Simulation summary

Ca2N2I (010) surface (C2/c, #15), 6.1 Å thin film
functional: r²SCAN
mean nearest-neighbour distance: 2.097 Å
slab thickness between the outermost nuclei: 5.065 Å
minimum nearest-neighbour distance: 1.295 Å

RbCaH2F (P4/mmm, #123), Cs_Rb, 1 out of 6
functional: r²SCAN
energy of substitution: -0.06 eV

HfVO4 (C2/m), (100) surface, 12.1 Å film
functional: PBEsol
IP: 4.46 eV

Sn4S3Se3Te2 (Pm)
functional: r2SCAN+rVV10
E_f: -0.37 eV atom⁻¹

In8TeS2Se5, neutral Se-on-S antisite (site 2 of 2) in a sheet, 32-atom cell
functional: r²SCAN
remark: doubtful
IP: 6.07 eV

CsRb3Pd2H4 (Amm2)
functional: r²SCAN
electron band mass: 0.37 mₑ

GeO2 (001) surface (C2/m, #12), 19.6 Å thin film
functional: HISS
CBM depth below vacuum: 4.83 eV

Ta2Nb2MoP5 (tantalum niobium molybdenum phosphide) (P-6m2, #187), neutral Ta_i, 30-atom supercell, referenced to the pure elements
functional: r2SCAN+SOC
remark: doubtful: it includes the strain energy of another functional's geometry
energy of formation: 7.13 eV

Hf2NbTe6 (hafnium niobium telluride) (C2/m, #12), ultrathin sheet, thickness 1 layer
functional: HISS
theoretical band gap: 0.00 eV

CaP (calcium phosphide) (P-62m, #189), Pb_P (site 1 of 2), 1 out of 18
functional: M08-HX
maximum local spin moment: 0.250 μB

K2TcCl6, (111) film, about 11 Å thick
functional: PBEsol
electronic density of states near the Fermi level (within about 0.2 eV): 1.304 states/eV per atom

GeHfO3 (R3m, #160)
functional: HSE06
unit-cell parameter a: 5.774 Å
unit-cell parameter c: 7.335 Å
calculated density: 7.037 g cm⁻³
mean nearest-neighbour distance: 1.976 Å
minimum nearest-neighbour distance: 1.966 Å

Na2Sb2Se3S (Pm, #6)
functional: PBEsol
volume per atom: 24.5 Å^3/atom

LaPd2GaGe (lanthanum palladium gallium germanide) (P4/nmm, #129), (100) surface plane, 4.3 Å thin film
functional: r²SCAN
electronic density of states near the Fermi level (within about 0.2 eV): 0.621 states/eV per atom

Na2CN2 (010) surface (C2/m, #12), 14.8 Å thin film
functional: N12
IP: 4.10 eV

YLuS3 (yttrium lutetium sulfide) (Cmcm, #63), neutral Lu_i, 30-atom supercell, referenced to the pure elements
functional: SOGGA
remark: doubtful: it includes the strain energy of another functional's geometry
energy of formation: 1.10 eV

Ti5In2 intermetallic (C2/m, #12), neutral H_i, 28-atom cell, Ti-rich growth conditions
functional: r2SCAN+D3(BJ)-ATM+SOC
remark: doubtful: it includes the strain energy of another functional's geometry
energy of formation: -0.91 eV

CaZnAl (C2/m), neutral Zn-on-Al antisite, 36-atom cell
functional: vdW-DF2
electronic density of states near the Fermi level (within about 0.4 eV): 0.498 states/eV per atom

Zr2S (zirconium sulfide) (P-3m1, #164), (11-20) surface plane, 10.6 Å thin film
functional: r²SCAN
mean nearest-neighbour distance: 2.548 Å
slab thickness between the outermost nuclei: 9.352 Å
minimum nearest-neighbour distance: 2.502 Å

La2Cu2GeSn (P-6m2), neutral Ge-on-Sn antisite, 24-atom cell, from the pure elements
functional: PBEsol
energy of formation: -0.24 eV

NbCr2Se6 (niobium chromium selenide) (C2/m, #12), ultrathin sheet, 2L
functional: r2SCAN+rVV10
theoretical band gap: 0.00 eV

Zr5SnSb2 (zirconium tin antimonide) (C2/c, #15), Zn_Sn, 1 out of 4
functional: r2SCAN+SOC
electronic density of states near the Fermi level (within about 0.4 eV): 0.686 states/eV per atom

La3InO (R-3m), Ge substituting for In, 1 in 7
functional: HSE06
energy of substitution: 0.23 eV

TiRuNiAl (F-43m), neutral Al-on-Ti antisite, 32-atom cell, from the pure elements
functional: HSE06
remark: doubtful: it includes the strain energy of another functional's geometry
energy of formation: -0.05 eV

PtAu2 intermetallic (P-3m1, #164), neutral C_i, 27-atom cell, Pt-rich growth conditions
functional: PBEsol
energy of formation: 2.60 eV

Sr3La3ScSe8 (strontium lanthanum scandium selenide) (R-3m, #166), neutral V_Se (6-fold site), 30-atom supercell, referenced to the pure elements
functional: PET-OMat-S (machine-learned potential)
energy of formation: 4.83 eV

In4Al2B2Sb5As3 (Imm2, #44)
functional: r²SCAN
volume per atom: 26.9 Å^3/atom

NaCl-type CeN (110) surface, 7.1 Å thin film
functional: r²SCAN
mean nearest-neighbour distance: 2.287 Å
slab thickness between the outermost nuclei: 5.317 Å
minimum nearest-neighbour distance: 2.260 Å

V6AsP (Pm-3, #200)
functional: r²SCAN
electronic density of states near the Fermi level (within about 0.4 eV): 0.681 states/eV per atom
alloy formation enthalpy from the Pm-3n parent compounds V3P and V3As: 6.409 meV per atom

InGa3Se3S (Pm, #6)
functional: PET-OMat-S+D3(BJ) (machine-learned potential)
VRH shear modulus G: 17.79 GPa
VRH-averaged elastic modulus E: 44.81 GPa
VRH Poisson's ratio: 0.259

ZnP2 (zinc phosphide) (Pna21, #33), (010) surface plane, 7.6 Å thin film
functional: r²SCAN
surface energy γ: 1.20 J m⁻²

Au2Ag2SnBi intermetallic (I4mm, #107), (100) surface plane, 4.1 Å thin film
functional: HSE06
remark: doubtful: it includes the strain energy of another functional's geometry
surface energy γ: 0.63 J m⁻²